DFT results

clean Cu(110), reaction MoCl5 → MoCl4* + Cl*, 1.08 nm² cell / optB88-vdW//r2SCAN+rVV10 (remark: r2SCAN+rVV10 missed its lab check on barriers; the saddle may be that of another motion) / energy barrier with respect to the adsorbed state: 0.23 eV / transition-state energy relative to the separated reactants: -3.63 eV
clean W(110), reaction [C4H9S]* + MoCl5 → Cl* + [C4H9S]MoCl4 at a full inhibitor layer of butanethiol (bound by BuSH → C4H9S* + ½ H2; 6.1 per nm²), 1.48 nm² cell, gas at 10 Pa / transition-state theory on r2SCAN+rVV10 (remark: not checked against measurements; each molecule is taken to wait as the bound ion; from a constrained structure, not a true saddle; the top may be a constrained point on the way into the layer; with estimated vibrations) / decadic logarithm of the reaction probability per incident molecule at 400 °C: -14.2
α-cristobalite SiO2(101) with 4.9 single silanols per nm², MoCl5 adsorbed on a full inhibitor layer of (dimethylamino)trimethylsilane (bound by SiMe3(NMe2) + H* → SiC3H9* + C2H7N; 2.5 per nm²), 1.63 nm² cell, gas at 10 Pa / transition-state theory on r2SCAN+rVV10 (remark: not checked against measurements; with estimated vibrations) / log10 θeq of the intact molecule at 400 °C, neglecting reactions: -10.0
wurtzite-type CoO(0001) surface with a bridging OH coverage of 5.7 nm⁻² (model of the native oxide of Co), reaction C4H9O3P* + H* → C4H10 + O3P* at a full inhibitor layer of butylphosphonic acid (bound by BuPO3H2 → PC4H10O3* + H*; 2.8 per nm²), 1.40 nm² cell / rev-vdW-DF2//r2SCAN+rVV10 (remark: r2SCAN+rVV10 missed its lab check on layers' densities and losses; other bonds change too; this method nearly closes the oxide's gap) / activation energy (E_act): 2.81 eV
clean Ru(0001), reaction HfCl4 → HfCl3* + Cl* at a full inhibitor layer of butylsilane (bound by SiH3(nBu) → SiC4H10* + H2; 6.3 per nm²), less one molecule per cell,, 1.57 nm² cell / r2SCAN+rVV10 (remark: not checked against measurements; the inhibitors move aside, over an unknown barrier; the reference layer relaxed to a lower form) / adsorbed-product state energy with respect to the isolated reactants: 0.49 eV
hydroxylated hexagonal La2O3(0001) (10.0 OH/nm²), reaction O-H* + MoCl5 → O-MoCl4* + HCl at a full inhibitor layer of aniline (bound by aniline + OH* → C6H6N* + H2O; 3.3 per nm²), 1.20 nm² cell, gas at 10 Pa / transition-state theory on HSE06-D3(BJ)//r2SCAN+rVV10 (remark: not checked against measurements; a surface atom is drawn up, over an unknown barrier; from a constrained structure, not a true saddle; the adsorbed precursor is ionized, so this holds only at about one per cell; the reference layer relaxed to a lower form; the slab has a lower form; the surface has many forms, and lower ones may exist; the true top may be higher; with estimated vibrations) / log10(k/s⁻¹) from the adsorbed state at 400 °C: 4.9
native-oxide model for ruthenium consisting of a disordered RuO2 layer on Ru(0001) with 3.8 OH per square nanometre, tricarbonyl(trimethylenemethane)ruthenium adsorbed on a full inhibitor layer of butylphosphonic acid (bound by BuPO3H2 + OH* → PC4H10O3* + H2O; 3.8 per nm²), less one molecule per cell,, 1.57 nm² cell / transition-state theory on optB88-vdW//r2SCAN+rVV10 (remark: not checked against measurements; its electronic state is in doubt; one patch of a glass that a learned potential made; the reference layer relaxed to a lower form; with estimated vibrations) / kB T² d ln k_des/dT for molecular desorption at 250 °C: 0.66 eV / log10 of the first-order rate constant for molecular desorption in s⁻¹ at 150 °C: 9.6 / log10 of the first-order rate constant for molecular desorption in s⁻¹ at 250 °C: 11.2 / log10 of the first-order rate constant for molecular desorption in s⁻¹ at 350 °C: 12.2
aminated monoclinic HfO2(001) with 3.8 × 10¹⁴ cm⁻² bridging NH2 and 3.8 × 10¹⁴ cm⁻² bridging OH, MoO2Cl2 adsorbed on a full inhibitor layer of aniline (bound by aniline + NH2* → C6H6N* + NH3; 3.8 per nm²), less one molecule per cell,, 1.06 nm² cell / r2SCAN+rVV10 (remark: not checked against measurements; the slab has a lower form) / ΔE_ads for the molecularly adsorbed state (negative = stable): -1.58 eV
TiN(111), with a full layer of O in the places of the next N, and H on one O in three, reaction O-H* + Ru(C6H6)(chd) → O-Ru(chd)(C6H6·H)* (Ru(C6H6)(chd) = (benzene)(1,3-cyclohexadiene)ruthenium), 0.93 nm² cell / RPBE//r2SCAN+rVV10 (remark: r2SCAN+rVV10 missed its lab check on barriers) / energy barrier with respect to the adsorbed state: 2.49 eV / transition-state energy relative to the separated reactants: 2.68 eV
4H-SiC(0001), with one H on each top Si atom, reaction Ru(dmbd)(CO)3 → Ru(dmbd)(CO)2* + CO (Ru(dmbd)(CO)3 = tricarbonyl(2,3-dimethylbutadiene)ruthenium), 0.98 nm² cell / r2SCAN+rVV10 (remark: this method missed its lab check on barriers; on the hexagonally stacked one of this polytype's two terraces) / energy barrier with respect to the adsorbed state: 1.76 eV / transition-state energy relative to the separated reactants: 1.31 eV
amorphous Al2O3 with a surface F density of 7.2 nm⁻², reaction HfCl4 → HfCl3* + Cl* at a full inhibitor layer of (dimethylamino)trimethylsilane (bound by SiMe3(NMe2) → SiMe3(NMe2)*; 0.9 per nm²), 1.11 nm² cell / ωB97M-V//r2SCAN+rVV10 (remark: not checked against measurements; one patch of a glass that a learned potential made; the slab has a lower form) / adsorbed-product state energy with respect to the isolated reactants: -1.55 eV
bare W-terminated (0001) surface of WC, reaction [C6H6N]* + Ru(tmm)(CO)3 → [C6H6N]Ru(tmm)(CO)2* + CO (Ru(tmm)(CO)3 = tricarbonyl(trimethylenemethane)ruthenium) at a full inhibitor layer of aniline (bound by aniline → C6H6N* + ½ H2; 3.4 per nm²), less one molecule per cell,, 0.88 nm² cell / r2SCAN+rVV10 (remark: not checked against measurements; from a constrained structure, not a true saddle; the layer has a lower form) / transition-state energy relative to the separated reactants: 0.73 eV / energy barrier with respect to the adsorbed state: 2.48 eV
clean Mo(110), reaction MoCl5 → MoCl4* + Cl* at a full inhibitor layer of phenylphosphonic acid (bound by PhPO3H2 → PC6H6O3* + ½ H2; 2.0 per nm²), 1.54 nm² cell, gas at 10 Pa / transition-state theory on r2SCAN+rVV10 (remark: not checked against measurements; each molecule is taken to wait as the bound ion; from a constrained structure, not a true saddle; other bonds change too; the inhibitors move aside, over an unknown barrier; with estimated vibrations) / log10 of the reverse rate constant in s⁻¹ at 400 °C: -2.5
bare C54 TiSi2(001) surface, reaction Hf(NMe2)4 → C8H23HfN4* + H* (by C-H scission; Hf(NMe2)4 = tetrakis(dimethylamido)hafnium) at a full inhibitor layer of aniline (bound by aniline → C6H6N* + H*; 4.5 per nm²), 1.57 nm² cell, gas at 10 Pa / transition-state theory on rev-vdW-DF2//r2SCAN+rVV10 (remark: not checked against measurements; a higher saddle may lie on the way; the inhibitors move aside, over an unknown barrier; the slab has a lower form; with estimated vibrations) / log10(k/s⁻¹) from the adsorbed state at 250 °C: -18.1 / log10 of the reverse rate constant in s⁻¹ at 250 °C: 3.6 / decadic logarithm of the reaction probability per incident molecule at 250 °C: -33.1
Cu2O(100) with 5.6 bridging OH per nm² (a model of copper's native oxide), carrying the product of O-H* + MoO2(acac)2 → O-MoO2(acac)* + Hacac, reaction MoO2(acac)* + H2 → MoHO2* + Hacac, 1.43 nm² cell, gas at 10 Pa / transition-state theory on HSE06-D3(BJ)//r2SCAN+rVV10 (remark: not checked against measurements; the precursor's own reaction is doubtful) / log10 of the site-normalised net rate (s⁻¹) at 150 °C, parallel reactions not considered: -10.8 / log10 of the site-normalised net rate (s⁻¹) at 250 °C, parallel reactions not considered: -8.1 / log10 of the site-normalised net rate (s⁻¹) at 350 °C, parallel reactions not considered: -6.4 / log10 of the site-normalised net rate (s⁻¹) at 450 °C, parallel reactions not considered: -5.1
Si(100)-(2×1), with one H on each dimer atom, carrying the product of Si-H* + Ru(cymene)(chd) → Si-Ru(cymene)(chd·H)*, reaction Ru(cymene)(chd·H)* + H2 → Ru(chd·H)(H2)* + cymene (with further changes of bonds), 1.18 nm² cell / r2SCAN+rVV10 (remark: not checked against measurements; a lower path may exist; the precursor's own reaction is doubtful) / energy barrier with respect to the adsorbed state: 1.13 eV / transition-state energy relative to the separated reactants: 1.07 eV
clean c-TaN(100), distorted, reaction EtOH → OEt* + H* (by O-H scission, with the H going to the surface's N; EtOH = ethanol), 1.54 nm² cell, gas at 10 Pa / transition-state theory on optB88-vdW//r2SCAN+rVV10 (remark: r2SCAN+rVV10 missed its lab check on sticking probabilities; a structure isn't fully relaxed; its electronic state is in doubt; the ideal slab's distortion is peculiar to this cell; the product can fall back, so it assumes a further step that takes 1 s) / log10 of the site-normalised net rate (s⁻¹) at 150 °C, parallel reactions not considered: 4.6 / log10 of the site-normalised net rate (s⁻¹) at 250 °C, parallel reactions not considered: 3.5 / log10 of the site-normalised net rate (s⁻¹) at 350 °C, parallel reactions not considered: 0.9 / log10 of the site-normalised net rate (s⁻¹) at 450 °C, parallel reactions not considered: -1.0
amorphous WO3 with 4.1 OH per nm² (a model of tungsten's native oxide), reaction O-H* + Mo(MeCp)(CO)2(NO) → O-Mo(CO)2(NO)* + MeCpH (Mo(MeCp)(CO)2(NO) = dicarbonyl(methylcyclopentadienyl)(nitrosyl)molybdenum), 1.46 nm² cell, gas at 10 Pa / transition-state theory on HSE06-D3(BJ)//r2SCAN+rVV10 (remark: r2SCAN+rVV10 missed its lab check on sticking probabilities; a lower path may exist; one patch of a glass that a learned potential made) / Arrhenius activation energy for reaction from the adsorbed state (250 °C): 0.56 eV / log10(k/s⁻¹) from the adsorbed state at 250 °C: 7.2 / log10 of the reverse rate constant in s⁻¹ at 250 °C: 8.6 / decadic logarithm of the reaction probability per incident molecule at 250 °C: -4.6
bare Cu(111) versus β-Si3N4(0001) with 6.0 Cl and 6.0 NH per nm², initial uptake of HfCl4 with no inhibitor, precursor at 10 Pa / transition-state theory on rev-vdW-DF2//r2SCAN+rVV10 (no better than guessing on published processes) (remark: this method missed its lab check on sticking probabilities; first steps on ideal surfaces, not a film's selectivity; the limits are for a further step that takes 1 s or no time; this approach missed its lab check on selectivity; uptake on chlorinated Si3N4 may be too low) / lower limit of log10 of the uptake rate on Cu(111) over that on chlorinated Si3N4 (150 °C): 35.4 / lower limit of log10 of the uptake rate on Cu(111) over that on chlorinated Si3N4 (250 °C): 26.4 / lower limit of log10 of the uptake rate on Cu(111) over that on chlorinated Si3N4 (350 °C): 20.3 / upper limit of log10 of the uptake rate on Cu(111) over that on chlorinated Si3N4 (150 °C): 44.2 / upper limit of log10 of the uptake rate on Cu(111) over that on chlorinated Si3N4 (250 °C): 36.6 / upper limit of log10 of the uptake rate on Cu(111) over that on chlorinated Si3N4 (350 °C): 31.3
(0001) facet of wurtzite-type ZnO bearing 5.6 bridging hydroxyl (OH) groups per square nanometer, reaction O-H* + HfCp(NMe2)3 → O-Hf(C5H5)(NMe2)2* + HNMe2 (HfCp(NMe2)3 = (cyclopentadienyl)tris(dimethylamido)hafnium), 1.08 nm² cell / r2SCAN+rVV10 (remark: other bonds change too; the polar slab has an unscreened field) / dTS(H–N) of the bond formed in the reaction: 1.35 Å / dTS(Hf–O) of the bond formed in the reaction: 2.20 Å / dTS(O–H) of the bond cleaved in the reaction: 1.17 Å / dTS(Hf–N) of the bond cleaved in the reaction: 2.30 Å / lower bound on the imaginary frequency of the transition state: 923 cm-1 / zero-point correction to the TS energy referenced to the separated reactants: 0.07 eV